Calculated properties

bare Ir(111), surface Ir atom (bonded to 9 Ir, and to I of the adsorbate; 0.1 Å above the adsorbate-free surface's top heavy atom; one of 2 alike) beside intact adsorbed SiH2I2, coverage 0.98 per nm²
functional: r2SCAN ΔSCF on r2SCAN+rVV10 geometries
remark: its lab check passed, but had no case like this; at best metastable, as a reacted form is lower
core-level Ir 4f7/2 binding energy (from the Fermi level, calibrated to one measured line): 60.50 eV
core-level Ir 4f7/2 binding-energy shift (relative to the substrate's own line): -0.30 eV
initial-state part of the Ir 4f7/2 shift (relative to the substrate's own line): -0.35 eV
final-state (screening) part of the Ir 4f7/2 shift (relative to the substrate's own line): 0.05 eV